Simulation summary

1. AgSn2InTe4 [P2/m]: r2SCAN minimum first-shell coordination distance d_min of In 3.054 angstrom, longest In–neighbour distance in the first coordination sphere 3.076 angstrom
2. Ta3Ir2PdGaAlIn [Pm]: r2SCAN minimum first-shell coordination distance d_min of In 2.702 angstrom, longest In–neighbour distance in the first coordination sphere 3.013 angstrom
3. In3AlNAs3 [P3m1], +1.2% biaxial strain in the (0001) plane: r2SCAN (remark: doubtful: the k-mesh, or the interpolation on it, may be too coarse) minimum first-shell coordination distance d_min of In 2.164 angstrom